Simulation summary

HSE06 gives InAlB₂P₄ (P3m1, no. 156) (under biaxial strain of -4.5% in the (0001) plane, other dimensions fixed) a computed band gap of 0.00 eV.
sX-LDA predicts that Ba₂Au₂Te₂Se (C2/m, no. 12) has a computed band gap of 1.23 eV.
SCAN predicts that AuCu₃ (I4/mmm, no. 139) has a computed band gap of 0.00 eV. Measurements on AuCu3 (phase not stated) find a band gap of 0 eV (metallic, no gap).
r2SCAN+D3(BJ) predicts that C₁₈H₄F₄N₄S₄ (P-1, no. 2) (at p = 4.5 GPa) has a computed band gap of 0.90 eV.
r2SCAN gives In4AlAsSb4 (R3m) (-0.5% biaxial strain in the (0001) plane) a computed band gap of 0.00 eV.
r2SCAN+D4 predicts that IAtCl₂ (P-1, no. 2) has a computed band gap of 0.71 eV.
HSE06 predicts that Ba2Li6In (P-3m1) has a computed band gap of 0.00 eV.
DD-RSH-CAM gives K₂Li₂HfS₄ (C2/m, no. 12) (+1.12% [010]/[001] shear strain) a computed band gap of 3.21 eV.
LDA predicts that MgZn2Te3 (Cm) has a computed band gap of 1.13 eV.
HSE06 predicts that HfZr5GaSb2 (Amm2) (-3% biaxial strain in the (001) plane, other dimensions held) has a computed band gap of 0.00 eV.
HSE06 gives Ca₂TiGeO₆ (I4/m, no. 87) a computed band gap of 4.65 eV.
r2SCAN gives KNbO₃ (Pm-3m, no. 221) (uniaxial [001] strain of -0.5%) a computed band gap of 1.93 eV.
evGW@r2SCAN gives HgCoC₄N₄Se₄ (I-4, no. 82) a computed band gap of 3.93 eV.
HSE06+D3(BJ) predicts that InB₇P₆As₂ (P3m1, no. 156) ((0001) biaxial strain, ε = -0.8%) has a computed band gap of 0.00 eV.
HSE06@PBE predicts that CaTeO₄ (I4₁/a, no. 88) has a computed band gap of 3.87 eV.
HSE06 gives Ru₃Ge (Pm-3m, no. 221) a computed band gap of 0.00 eV.
PBEsol gives Hg₃Cd₂S₅ (R3m, no. 160) a computed band gap of 0.00 eV.
HSE06 gives YAlCO (R-3m, no. 166) (uniaxial [11-20] strain of -0.8%) a computed band gap of 1.22 eV.
rMS-RPBEl gives Tl4Se5Te (I4/m) (at 1 GPa) a computed band gap of 0.00 eV.
HSE06 predicts that Nb₂WMoCo₈ (P3m1, no. 156) has a computed band gap of 0.00 eV.
SOGGA11-X gives CSe2 (P42/mnm) (at 2 GPa, started as P41212) a computed band gap of 3.76 eV.
GW (G0W0 from r2SCAN) gives Sr₃Sc₂O₆ (I4/mmm, no. 139) (+2.25% [100]/[001] shear strain) a computed band gap of 4.07 eV.
HSE06 gives Zr₆RuSi₂ (P-62m, no. 189) a computed band gap of 0.00 eV.
r2SCAN predicts that V₃In (P6₃/mmc, no. 194) has a computed band gap of 0.00 eV. Experimentally, V3In (phase not stated) has a band gap of 0 eV (a metal, no gap).